First-principles data

## ordered TiTe1.5Se0.5 (P-3m1, #164)
r2SCAN+rVV10 results
elastic modulus c11: 86.6 GPa
elastic modulus c12: 21.5 GPa
elastic modulus c13: 14.4 GPa
elastic modulus c33: 30.0 GPa
elastic modulus c44: 13.7 GPa
elastic modulus c14: -4.6 GPa

## VF4 (Pmna, #53)
r2SCAN+U+rVV10 shifted to the HSE06 gap results
n(0): 1.68
ε_inf: 2.83
RI at 589 nm: 1.71
Δn (long-wavelength limit): 0.179
optical birefringence at 589 nm: 0.192
Abbe's number: 33

## Cu8Ge3 (C2/m, #12)
r2SCAN results
cell volume per atom: 12.6 A^3/atom

## La4Ir3Ga (Pmm2, #25)
r2SCAN results
remark: metallic, and in good metals electrons carry most of the heat
B/G ratio: 4.24
speed of sound (longitudinal): 3.21 km s⁻¹
shear wave velocity: 1.36 km s⁻¹
average sound speed v_avg: 1.54 km s⁻¹
Debye temperature θD: 156 K
κL,min: 0.39 W m⁻¹ K⁻¹

## Cu3GeSeS3 (Cm, #8)
r2SCAN results
spectral width of the indefinite-permittivity range: 0.00 eV
average interband ε₂ between 800 and 2500 nm: 4.4

## Ti2ZnGa3 (Cmmm, #65)
r2SCAN results
bulk modulus: 120 GPa

## VRh4Zn3 (R-3m)
r2SCAN results
ε2^inter(3 eV): 21
ε2^inter(5 eV): 6.2

## NiMo6Se8 (P1, #1)
r2SCAN results
formation energy: -0.57 eV/atom

## Ti2Co3In (P4/mmm, #123)
r2SCAN results
CIE L*: 77
CIELAB a*: 2
CIELAB b*: 0.00
C* (CIELAB color): 2

## VSe2 (P6_3/mmc, #194)
r2SCAN+rVV10 results
orbital-resolved DOS at EF for V 3d (eV⁻¹ per V atom): 0.55
orbital-resolved DOS at EF for Se 4p (eV⁻¹ per Se atom): 0.051

## Tl-1212 TlSr2YCu2O7
r2SCAN+U results
⟨q_Bader⟩(Tl): 1.37 e
⟨q_Bader⟩(Sr): 1.61 e
⟨q_Bader⟩(Y): 2.23 e
⟨q_Bader⟩(Cu): 1.11 e
⟨q_Bader⟩(O): -1.29 e

## Tl2SrNb2O7 (C2/m, #12)
r2SCAN+rVV10 results
valence-band separation Ev1 − Ev2: 0.16 eV

## YRh6P4 (P-6, #174)
r2SCAN results
wavelength of the dip in reflectivity: 660 nm
R_min at the reflectivity dip: 48 %

## AuSn5Se4 (I4/mmm, #139)
r2SCAN+rVV10 results
CIE L*: 84
CIELAB a*: -2
CIELAB b*: 1
C* (CIELAB color): 3

## Nb4W3Cr (P4/mmm, #123)
r2SCAN results
formation energy: 0.04 eV/atom

## NaCa2TcN4 (Pmn2_1, #31)
HSE06 results
calculated band gap Eg: 3.20 eV

## CoFe3Sb2(PO4)6 (R3, #146)
r2SCAN+U results
Co 3d electron count per atom (filled states): 6.8
band center ε_3d − E_VBM of occupied Co states: -4.79 eV
Fe 3d electron count per atom (filled states): 5.6
band center ε_3d − E_VBM of occupied Fe states: -5.71 eV
Sb 5s electron count per atom (filled states): 1.7
band center ε_5s − E_VBM of occupied Sb states: -6.05 eV

## Rb2NaScSb2 (Ibam, #72)
r2SCAN+rVV10 results
calculated direct gap Eg,dir with spin-orbit coupling included: 1.31 eV

## Am5CmN6 (C2/m)
r2SCAN results
Cm magnetic moment: 6.51 Bohr magnetons

## Y8In (I4/mmm)
r2SCAN results
Y 4d electron count per atom (filled states): 2.0
centroid of the occupied Y 4d PDOS (EF = 0): -1.14 eV
In 5s electron count per atom (filled states): 1.2
centroid of the occupied In 5s PDOS (EF = 0): -5.59 eV
In 5p electron count per atom (filled states): 2.5
centroid of the occupied In 5p PDOS (EF = 0): -1.73 eV

## Cs2HfBi2 (Ibam, #72)
r2SCAN+rVV10 results
average volume of cesium atoms by Bader partitioning: 44.9 Å^3
average volume of hafnium atoms by Bader partitioning: 20.4 Å^3
average volume of bismuth atoms by Bader partitioning: 62.9 Å^3

## ordered PbTe0.5S0.5 (R-3m, #166)
r2SCAN+rVV10 shifted to the HSE06 gap results
no(589 nm): 6.16
refractive index at 589 nm for light polarized along c: 5.73

## LaRh4Bi (F-43m, #216)
r2SCAN results
electric field gradient Vzz at La: 0.00 ×10²¹ V/m²
electric field gradient Vzz at Rh: -5.07 ×10²¹ V/m²
EFG asymmetry parameter η at the Rh site: 0.00
electric field gradient Vzz at Bi: 0.00 ×10²¹ V/m²

## Ba2Pd6InSb (R-3m, #166)
r2SCAN results
electric field gradient Vzz at Ba: -4.01 ×10²¹ V/m²
EFG asymmetry parameter η at the Ba site: 0.00
magnitude of the Ba quadrupole coupling constant: 22.9 MHz
highest zero-field quadrupole resonance frequency of the Ba nuclei: 11.4 MHz
electric field gradient Vzz at Pd: -9.65 ×10²¹ V/m²
EFG asymmetry parameter η at the Pd site: 0.89

## Ca8Fe5Al3O20 (P1, #1)
r2SCAN+U results
energy offset ΔE to the next same-spin valence band: 0.22 eV

## ScZrPt2 (Cmcm)
r2SCAN results
maximum ρλ over the transport axes: 36.0 ×10⁻¹⁶ Ω m²

## Mn (Cmcm, #63)
r2SCAN results
remark: metallic, and in good metals electrons carry most of the heat
B/G ratio: 1.49
speed of sound (longitudinal): 4.66 km s⁻¹
shear wave velocity: 2.78 km s⁻¹
average sound speed v_avg: 3.07 km s⁻¹
Debye temperature θD: 374 K
κL,min: 0.95 W m⁻¹ K⁻¹
experiment: Mn (A12, I-43m): transverse speed of sound 3280 m/s; Mn (phase not stated): Debye temperature 410 K (calorimetric, low temperature); Mn (α, I-43m): longitudinal speed of sound 5560 m/s (293 K)

## YNbO2(SeO3)2 (Cmce)
r2SCAN results
pressure derivative of the band gap: 17.2 meV/GPa
calculated V(dE_g/dV): -1.08 eV
calculated direct band gap deformation potential ∂Eg,dir/∂ln V: -1.41 eV
bulk modulus under hydrostatic loading: 63.0 GPa

## Cu2AgAu6 (C2/m, #12)
r2SCAN results
average volume of copper atoms by Bader partitioning: 11.7 Å^3
average volume of silver atoms by Bader partitioning: 15.3 Å^3
average volume of gold atoms by Bader partitioning: 18.0 Å^3

## Ca5YMg6 (Immm)
r2SCAN results
average volume of calcium atoms by Bader partitioning: 18.1 Å^3
average volume of yttrium atoms by Bader partitioning: 27.4 Å^3
average volume of magnesium atoms by Bader partitioning: 41.6 Å^3

## CoIr4Ga5 (P4/mmm, #123)
r2SCAN results
unsigned on-site spin magnetic moment (Co, w/ SOC): 1.10 Bohr magnetons

## Ba4Ru3O10 (Cmce, #64)
r2SCAN shifted to the HSE06 gap results
n(0): 2.82
ε_inf: 7.98
RI at 589 nm: 2.17
Δn (long-wavelength limit): 0.581
optical birefringence at 589 nm: 0.707
lowest photon energy with direct absorption coefficient α_dir ≥ 1 μm⁻¹: 1.59 eV